Calculated properties

interstitial oxygen in amorphous InGaZnO$_4$, at a site where it rests at charge 0 as a peroxide ion, with O bonded to Ga at 1.86 Å, Ga at 2.25 Å, and O bonded to Zn at 1.92 Å by DD-PBE0 (remark: a learned potential made the glass; not checked against measurements, and a related check on crystals missed; a single hole may be bound too weakly; one site in one model; includes a lasting rearrangement of the glass) → (1−/0) CTL below the CBM 1.62 eV, (2−/1−) CTL below the CBM 1.74 eV, (1−/0) CTL above the VBM 1.82 eV, (2−/1−) CTL above the VBM 1.69 eV